{"formula": "3R-tungsten disulphide", "case": "+4.5% shear deformation between [1-100] and [11-20]", "xc": "PBEsol", "calculated electronic band gap [eV]": 1.09, "measured": "unstrained WS2 (3R, R3m): optical gap = 2.07 eV"}